DFT results

Crystal & Space group & Method & Remark & Energy of mixing ΔE_mix (reference states: Nb₂Sn₃S₇Se₃ and Ta₂Sn₃S₇Se₃, both in space group Cm) [meV per atom] \\
\hline
Sn₃NbTaS₇Se₃ & Cm, no. 8 & LDA & doubtful: it includes the strain energy of another functional's geometry & -1.037 \\